DFT results

compound, system, functional, remark, log10 of the uptake rate ratio of W(110) to AlN at 150 °C, log10 of the uptake rate ratio of W(110) to AlN at 250 °C, log10 of the uptake rate ratio of W(110) to AlN at 350 °C
"bare W(110) versus AlN(0001), with NH2 on three in four of the top Al atoms and NH3 on the rest", "initial uptake of tetrakis(dimethylamido)hafnium after the inhibitor aniline (100 Pa; a layer with a one-molecule gap in each cell wherever it stays), precursor at 10 Pa", transition-state theory on r²SCAN+rVV10 (no better than guessing on published processes), "this method missed its lab check on sticking probabilities; first steps on ideal surfaces, not a film's selectivity; this approach missed its lab check on selectivity; uptake on W(110) may be too high", 8.2, 8.2, 8.2